Computed values

formula  case  functional  remark  isotropic ²⁵Mg hyperfine coupling a [MHz]  axial ²⁵Mg hyperfine coupling b (A∥ = a + 2b) [MHz]
rock salt MgO  defect pair of Ga incorporated on the Mg sublattice and Li incorporated on the Mg sublattice (Ga_Mg–Li_Mg), charge +1, spin 1/2, about Cs symmetry, nucleus: Mg with 6 O at 2.00 to 2.22 Å, 2.22 Å from the atom with the most spin  HSE06 hybrid DFT  HSE06, which gave the structure, may spread the hole too far; the isotropic part lacks core polarization  6.28  -0.63